Simulation summary

tetragonal MgZnSe2 (space group P-4m2, tetragonal), Y-for-Mg substitution, an ordered alloy | r2SCAN+rVV10 with HSE06 band edges (remark: this method missed its lab check) | most positive thermodynamically stable charge state 1 e | minimum stable charge q_min 0.00 e
cubic perovskite strontium titanate, Cd-for-Sr substitution | r2SCAN with HSE06 band edges (remark: the carriers may be the host's own; a charge may not be stable) | most positive thermodynamically stable charge state 2 e
Al4Sb3As (space group P-43m), Re on Al's site, an ordered alloy | r2SCAN+rVV10 with HSE06 band edges (remark: a charge may not be stable) | most positive thermodynamically stable charge state 2 e | minimum stable charge q_min -1 e
cubic Mg3CdTe4 (space group P-43m, cubic), F at an interstitial site, an ordered alloy | DD-RSH-CAM (remark: a lower state may be missing; a charge may not be stable; the guest may have taken a host atom's site; a further charge may be stable; this method missed its lab check) | most positive thermodynamically stable charge state 3 e
tetragonal GaAlSb2 (space group P-4m2, tetragonal), Fe-for-Ga substitution, an ordered alloy | r2SCAN+rVV10 with HSE06 band edges (remark: this method missed its lab check) | most positive thermodynamically stable charge state 0.00 e | minimum stable charge q_min -1 e
stibnite antimony trisulfide, Sr-for-Sb substitution, on the 4c site with 6 S neighbours at a mean 2.84 Å | r2SCAN+rVV10 with HSE06 band edges (remark: this method missed its lab check) | most positive thermodynamically stable charge state 1 e | minimum stable charge q_min -1 e
cubic Zn4SeS3 (space group P-43m, cubic), Pt at an interstitial site, an ordered alloy | hybrid DFT (HSE06) (remark: a lower state may be missing; this method missed its lab check) | most positive thermodynamically stable charge state 2 e | minimum stable charge q_min 0.00 e
Ga7AlAs8 (space group F-43m), Zn on Al's site, an ordered alloy | r2SCAN with HSE06 band edges (remark: this method missed its lab check) | most positive thermodynamically stable charge state 0.00 e | minimum stable charge q_min -1 e
m-zirconia, Er-for-Zr substitution | hybrid DFT (HSE06) (remark: not checked against measurements) | most positive thermodynamically stable charge state 2 e | minimum stable charge q_min -1 e
zinc-blende CdTe (space group F-43m), Ag on Cd's site | r2SCAN+rVV10 with HSE06 band edges (remark: this method missed its lab check) | most positive thermodynamically stable charge state 0.00 e | minimum stable charge q_min -1 e
cubic zinc telluride (ZnTe) (space group F-43m, cubic), Bi-for-Te substitution | r2SCAN+rVV10 with HSE06 band edges (remark: this method missed its lab check) | most positive thermodynamically stable charge state 1 e | minimum stable charge q_min -1 e
cubic Ga3AlP4 (space group P-43m, cubic), Mn-for-Ga substitution, an ordered alloy | hybrid DFT (HSE06) (remark: a charge may not be stable; this method missed its lab check) | most positive thermodynamically stable charge state 1 e
ferroelectric strontium bismuth tantalate, Ru-for-Bi substitution | r2SCAN with HSE06 band edges (remark: the carriers may be the host's own; a charge may not be stable; a further charge may be stable) | most positive thermodynamically stable charge state 5 e
alpha-alumina, Mg-for-Al substitution | DD-RSH-CAM (remark: the carriers may be the host's own; a charge may not be stable; a further charge may be stable; this method missed its lab check) | most positive thermodynamically stable charge state 1 e
monoclinic Al7BN8 (space group Cm, monoclinic), Fe at an interstitial site, an ordered alloy | r2SCAN with HSE06 band edges (remark: a lower state may be missing; a further charge may be stable) | most positive thermodynamically stable charge state 3 e | minimum stable charge q_min -2 e
c-boron nitride, Bi-for-B substitution | hybrid DFT (HSE06) | most positive thermodynamically stable charge state 2 e | minimum stable charge q_min 0.00 e